DFT results

DFT (r2SCAN) gives one H atom captured by the Hf monovacancy in HfB2 [P6/mmm] (H adjacent to 1 B) a closest H-B contact of 1.34 angstrom, an offset of the hydrogen atom from the closest occupied boron site (perfect-crystal position) of 1.39 angstrom and a separation between the hydrogen atom and the closest vacant hafnium lattice site of 1.5 angstrom.